Calculated properties

[HSE03] Ga4FeSr (space group Pmma), Ge atom occupying a Ga lattice site (4-fold site), 1 in 16: DOS within ~0.4 eV of E_F = 0.323 states/eV per atom, spin polarisation near the Fermi level = -16.28 %, max. atomic spin moment m_s = 2.580 μB
[HSE] Bi2Pd5Sr (001) (space group Immm), 17.2 Å film: work function φ = 4.4 eV
[revTPSS] CdHg3Mg2O6 (space group P1) (remark: doubtful: it includes the strain energy of another functional's geometry): enthalpy of formation = -1.1 eV/atom
[r2SCAN+D3(BJ)] TaHfSe3Te (space group P3m1), I atom occupying a Te lattice site, 1 in 4: lattice constant a = 3.694 angstrom, length of lattice vector c = 12.86 angstrom, doped-site bond distance d_avg, averaged over the 3 nearest neighbours = 2.982 angstrom, change in cell volume per atom = 2.007 %
[GGA-PBEsol] Cd2Hg (001) (space group I4/mmm), 13.0 Å film: work function φ = 3.9 eV
[mBEEF] PbRa2TeO6 (space group Fm-3m), In atom occupying a Pb lattice site, 1 in 4: computed width of the largest electronic gap close to E_F = 1.257 eV, computed energy separation between the highest filled and lowest empty states = 0.000 eV
[GGA-PBEsol] La2OSe2 (100) (space group Cmc21), 4.2 Å film: computed minimum direct band gap = 2.737 eV
[r2SCAN+D3(BJ)] TaMoS2Se2 (space group P-6m2), neutral S vacancy, 24-atom cell, from the pure elements: defect formation energy = 3.0 eV
[GGA-PBEsol] orthorhombic perovskite InYO3: electron effective mass m* = 0.38 m_0
[GGA-PBEsol] CuNi2Mo (space group P4/mmm): Debye temperature from elastic wave velocities = 444.7 K
[DFT-LDA] CuIrTi4 (110) (space group P4/mmm), 4.2 Å film: work function φ = 3.8 eV
[r2SCAN+rVV10] Al3Sc2YN6 (space group P-3m1), neutral Sc-on-Y antisite, 48-atom cell, from the pure elements: defect formation energy = -1.2 eV